r2SCAN meta-GGA run on Au₈Sn₃Bi₃ (C2/m, #12) finished: N_5d(EF) of Au in states/(eV·Au atom) = 0.095, N_5s(EF) of Sn in states/(eV·Sn atom) = 0.083, N_5p(EF) of Sn in states/(eV·Sn atom) = 0.54, N_6s(EF) of Bi in states/(eV·Bi atom) = 0.018, N_6p(EF) of Bi in states/(eV·Bi atom) = 0.58
r2SCAN meta-GGA run on LaNi2Al5 (Immm) finished: color coordinate L* = 79, color coordinate a* = -2, b* (CIELAB color) = 1, CIELAB chroma C* = 2